## Zn7GaCrSn3ON11 (space group No. 31)
MS2 results
net moment: 0.00 μB per atom

## NiPdO2 (space group No. 98)
r2SCAN+U results
net moment: 0.00 μB per atom

## PdPt4S5 (space group P42/mmc)
DFT (r2SCAN) results
net moment: 0.00 μB per atom

## CaLaAgSb2 (space group No. 36)
DFT (r2SCAN) results
net moment: 0.00 μB per atom

## rock-salt lanthanum monoxide
DFT (r2SCAN) results
net moment: 0.00 μB per atom

## delafossite copper gallium oxide
DFT (r2SCAN) results
net moment: 0.00 μB per atom

## Hg2Ni3TeO8 (space group No. 12)
r2SCAN+U results
net moment: 0.00 μB per atom

## CaRuAl4As2 (space group No. 166)
DFT (r2SCAN) results
net moment: 0.00 μB per atom

## BaAg2GeS4 (space group No. 121)
DFT (r2SCAN) results
net moment: 0.00 μB per atom

## TiPdAu3 (space group No. 8)
DFT (LDA) results
net moment: 0.00 μB per atom

## VFe5AlSi3 (space group No. 160)
DFT (r2SCAN) results
net moment: 0.00 μB per atom

## Sr2Be2Al2O7 (space group No. 166)
r2SCAN+rVV10 results
net moment: 0.00 μB per atom